Simulation summary

La2RhAg [R3m]
functional: DFT-r2SCAN
resistivity times mean free path along worst axis: 35.8 ×10⁻¹⁶ Ω m²

Sm2Co5Ga2 [R-3m]
functional: DFT-r2SCAN
resistivity times mean free path along worst axis: 32.6 ×10⁻¹⁶ Ω m²
spin polarisation of current: 11 %

Li4Sc3USe8 [R-3m]
functional: DFT-r2SCAN
resistivity times mean free path along worst axis: 562 ×10⁻¹⁶ Ω m²
spin polarisation of current: 98 %

La2MgZr [P4/mmm]
functional: DFT-r2SCAN
resistivity times mean free path along worst axis: 18.5 ×10⁻¹⁶ Ω m²